First-principles data

| compound | functional | remark | migration barrier of the pair of substitutional S and a vacancy on Rh sites [eV] | migration barrier of the S interstitial or interstitialcy [eV] |
|---|---|---|---|---|
| S diffusion in the fcc Rh matrix, away from grain boundaries | RPBE | the same calculation in r2SCAN missed its lab check | 0.96 | 1.74 |